DFT results

| compound | method | thermodynamic trap depth for the first electron [eV] | first-electron lattice relaxation energy E_rel [eV] | optical depth of the first trapped electron [eV] |
|---|---|---|---|---|
| fourfold-coordinated vacancy adjacent to Al in HfO2 at Δμ(O) = −2.1 eV | r2SCAN (Freysoldt) | 1.44 | 1.26 | 2.70 |